DFT results

Crystal; Space group; Method; Remark; Bulk modulus B_0 [GPa]; expt.
AgPt4Zn3; No. 139; MACE-MPA-0 (machine-learned potential); -; 159; -
BaPbO2; No. 123; HSE06; -; 86; -
MnIrZn4; No. 12; r2SCAN; -; 146; -
FeCo6Pd; No. 25; MACE-MPA-0 (machine-learned potential); -; 177; -
Y6GeTe3Se2; C2/m; MACE-MPA-0 (machine-learned potential); -; 60; -
Pt2Ni3IrAl6; No. 38; PET-OMat-S (machine-learned potential); -; 176; -
MnVO4; No. 65; PET-OMat-S (machine-learned potential); -; 203; -
MnCoHfSi2; No. 119; LDA; -; 210; -
Ga2AsP; No. 26; GAM; -; 65; -
PbSeS; P-4m2; r2SCAN+D3(BJ); doubtful: it relaxed to a cell whose proportions differ from the given one's by over 8%; 31; -
MgCd5S3Te3; No. 156; PET-OMAD-S (machine-learned potential); -; 47; -
Fe2S3; P21/m; PET-OMat-S (machine-learned potential); -; 69; -
Mo6C5; No. 12; PBEsol; -; 221; -
InB4Sb5; No. 44; PET-OMat-S (machine-learned potential); -; 77; -
B2 uranium monoarsenide; -; PBEsol; -; 111; bulk modulus = 121.6 GPa (8-coordinate, high-pressure phase)
VRuCoAl; No. 99; PET-OMat-S (machine-learned potential); -; 198; -
SeOCl2; P21/m; HSE06+D3; -; 6; -
Cd2SnSe3S; No. 8; PET-MAD-S 1.6 (machine-learned potential); -; 27; -
SrGeCl6; No. 225; PBEsol; -; 26; -
VSn; No. 198; r2SCAN; -; 132; -
Al3PAs2; No. 164; r2SCAN; -; 97; -
LaCu5; No. 216; HSE06; -; 89; -
PuPd; No. 62; PET-OMat-S (machine-learned potential); -; 72; -
Au3Ni4In2; C2/m; SevenNet-l3i5 (machine-learned potential); -; 150; -